Calculated properties

r2SCAN+rVV10 run on hydrogen chloride (HCl) (space group Cmc2₁) finished: field gradient Vzz at Cl = 27.92 10²¹ V/m², asymmetry η of the gradient at Cl = 0.19, quadrupole resonance frequency of ³⁵Cl = 27.73 MHz, quadrupole coupling of ³⁵Cl = 55.15 MHz